Simulation summary

N vacancy near the interface of Al0.5Ga0.5N strained in-plane to the GaN(0001) lattice, 6.1 Å deep in GaN from interface 2, the N-polar (000-1) face of GaN in contact with Al0.5Ga0.5N, 4-fold Ga coordinated | HSE06 (remark: one site in one model; this method missed its lab check) | vertical trap level above EV of GaN, charge state 0 → -1: 3.84 eV | reorganisation energy released in charge state -1 after vertical charge transition from 0: 0.68 eV | vertical trap level above EV of GaN, charge state -1 → 0: 2.40 eV | reorganisation energy released in charge state 0 after vertical charge transition from -1: 0.76 eV | 1D configuration coordinate offset ΔQ, charge states 0/-1: 3.0 amu^½ Å